DFT results

Formula & Symmetry & System & Functional & Result & experiment \\
\hline
Dy2Ni3Ga5 & Ibam & - & DFT (r2SCAN) & density 8.70 g/cm³; decomposition energy (negative if stable) -8 meV per atom; DOS at EF 0.41 per eV per atom & - \\
Ca2AlGe3 & Pnma & - & DFT (r2SCAN) & density 3.94 g/cm³; decomposition energy (negative if stable) 21 meV per atom; cohesive energy 3.80 eV per atom; DOS at EF 0.18 per eV per atom & - \\
CaPtP & P6̄m2, No. 187 & - & DFT (r2SCAN) & density 7.40 g/cm³; decomposition energy (negative if stable) 23 meV per atom; cohesive energy 4.98 eV per atom; DOS at EF 0.39 per eV per atom & - \\
Hf₂BC & Cmcm, No. 63 & - & DFT (r2SCAN) & density 12.28 g/cm³; decomposition energy (negative if stable) 45 meV per atom; DOS at EF 0.27 per eV per atom & - \\
Hf₂TaVN₂ & P4mm, No. 99 & - & DFT (r2SCAN) & density 12.93 g/cm³; decomposition energy (negative if stable) 15 meV per atom; cohesive energy 7.13 eV per atom; DOS at EF 0.40 per eV per atom & - \\
Y₃InO₆ & R3̄, No. 148 & - & DFT (r2SCAN) & density 5.48 g/cm³; decomposition energy (negative if stable) 9 meV per atom; cohesive energy 6.54 eV per atom & - \\
AgZnGaTe₃ & Cm, No. 8 & - & DFT (r2SCAN) & density 5.77 g/cm³; decomposition energy (negative if stable) 17 meV per atom; cohesive energy 2.73 eV per atom & - \\
DyNi₆Si₄ & P6̄m2, No. 187 & - & DFT (r2SCAN) & density 7.63 g/cm³; decomposition energy (negative if stable) 2 meV per atom; DOS at EF 0.50 per eV per atom & - \\
CaMg₃Bi₃ & R3c, No. 161 & - & DFT (r2SCAN) & density 6.18 g/cm³; decomposition energy (negative if stable) 170 meV per atom; cohesive energy 2.42 eV per atom; DOS at EF 0.34 per eV per atom & - \\
Ba₂CoWO₆ & Fm3̄m, No. 225 & - & DFT (r2SCAN) & density 7.66 g/cm³; decomposition energy (negative if stable) -23 meV per atom; cohesive energy 5.99 eV per atom & - \\
FeCoAl & P3m1 & - & DFT (r2SCAN) & density 6.75 g/cm³; decomposition energy (negative if stable) 81 meV per atom; cohesive energy 4.62 eV per atom; DOS at EF 0.58 per eV per atom & - \\
Cd4Ge2O7(O3) & Imm2 & - & DFT (r2SCAN) & density 4.46 g/cm³; decomposition energy (negative if stable) 168 meV per atom; cohesive energy 3.74 eV per atom & - \\
Ba₃Ga₃N₅ & C2/c, No. 15 & - & DFT (r2SCAN) & density 5.99 g/cm³; decomposition energy (negative if stable) 8 meV per atom; cohesive energy 4.21 eV per atom & density 6.004 g/cm³ (monoclinic, calculated from X-ray cell) \\
AgZn2GaSe4 & Cm & - & r2SCAN+rVV10 & density 5.51 g/cm³; decomposition energy (negative if stable) 50 meV per atom; cohesive energy 3.17 eV per atom & - \\
SrCa2Y6O12 & P-6 & - & DFT (r2SCAN) & density 4.97 g/cm³; decomposition energy (negative if stable) 61 meV per atom; cohesive energy 6.69 eV per atom & - \\
NbVSi₄ & P2, No. 3 & - & DFT (r2SCAN) & density 5.21 g/cm³; decomposition energy (negative if stable) 30 meV per atom; cohesive energy 5.43 eV per atom; DOS at EF 0.44 per eV per atom & - \\
BeZnSi₂As₄ & I4̄, No. 82 & - & DFT (r2SCAN) & density 4.42 g/cm³; decomposition energy (negative if stable) 9 meV per atom; cohesive energy 3.53 eV per atom & - \\
La₄AgTe₃ & P2/c, No. 13 & - & DFT (r2SCAN) & density 6.45 g/cm³; decomposition energy (negative if stable) 35 meV per atom; cohesive energy 4.58 eV per atom; DOS at EF 0.84 per eV per atom & - \\
Li₃UO₄ & I4/mmm, No. 139 & - & r2SCAN+U & density 6.41 g/cm³; decomposition energy (negative if stable) -35 meV per atom & - \\
Y₂ZrO₅ & C2/c, No. 15 & - & r2SCAN+rVV10 & density 5.35 g/cm³; decomposition energy (negative if stable) 86 meV per atom; cohesive energy 7.43 eV per atom & - \\
Sr₅Ge₂Bi & I4/mcm, No. 140 & - & DFT (PBEsol) & density 4.95 g/cm³; decomposition energy (negative if stable) -12 meV per atom; DOS at EF 0.35 per eV per atom & - \\
KInTe₂ & I4/mcm, No. 140 & - & r2SCAN+rVV10 & density 4.98 g/cm³; decomposition energy (negative if stable) -91 meV per atom; cohesive energy 3.01 eV per atom & - \\
BaB2S4 & Cc & - & r2SCAN+rVV10 & density 3.25 g/cm³; decomposition energy (negative if stable) -21 meV per atom; cohesive energy 5.04 eV per atom & - \\
TlBS₂ & R3̄m, No. 166 & - & r2SCAN+rVV10 & density 5.66 g/cm³; decomposition energy (negative if stable) -30 meV per atom; cohesive energy 4.26 eV per atom & - \\
Ge5Se6 & C2/m & - & DFT (r2SCAN) & density 5.54 g/cm³; decomposition energy (negative if stable) 113 meV per atom; cohesive energy 3.29 eV per atom; DOS at EF 0.38 per eV per atom & - \\
Ca₃UN₄ & I4/mmm, No. 139 & - & DFT (r2SCAN) & density 5.84 g/cm³; decomposition energy (negative if stable) 12 meV per atom; cohesive energy 5.36 eV per atom & - \\
Y₄Cu₃Sb₈ & I4̄2m, No. 121 & spin-unpolarized & r2SCAN+rVV10 & density 7.11 g/cm³; cohesive energy 4.23 eV per atom; DOS at EF 0.275 per eV per atom & - \\
IrAl3 & P63/mmc & - & DFT (r2SCAN) & density 7.42 g/cm³; decomposition energy (negative if stable) -15 meV per atom; cohesive energy 5.22 eV per atom; DOS at EF 0.22 per eV per atom & - \\
Na₄Sn & I4/m, No. 87 & - & DFT (r2SCAN) & density 2.42 g/cm³; decomposition energy (negative if stable) 19 meV per atom; cohesive energy 1.70 eV per atom; DOS at EF 0.17 per eV per atom & Na4Sn (phase not stated): density 2.315 g/cm³ (298 K) \\
Mg₂NiO₃ & C2/m, No. 12 & - & r2SCAN+U & density 4.66 g/cm³; decomposition energy (negative if stable) 7 meV per atom & - \\
Bi₄Fe₃ScO₁₂ & C2, No. 5 & - & DFT (r2SCAN) & density 8.12 g/cm³; decomposition energy (negative if stable) 36 meV per atom; cohesive energy 4.78 eV per atom & - \\
La2SiN3 & Cmce & - & DFT (r2SCAN) & density 6.44 g/cm³; decomposition energy (negative if stable) 35 meV per atom; cohesive energy 5.99 eV per atom; DOS at EF 0.31 per eV per atom & - \\